At the DFT-r2SCAN level, Ta₂WCu (P4/nmm, No. 129) shows a volumetric mass density of 15.91 g/cm³, an E_hull (compound itself excluded from the hull) of 17 meV per atom, a cohesive energy (E_coh) of 6.99 eV atom⁻¹ and a total DOS at the Fermi energy of 0.55 per eV per atom.
At the DFT-r2SCAN level, BaZn2(AsO4)2 (P21/c) shows a volumetric mass density of 4.36 g/cm³, an E_hull (compound itself excluded from the hull) of -26 meV per atom and a cohesive energy (E_coh) of 4.46 eV atom⁻¹.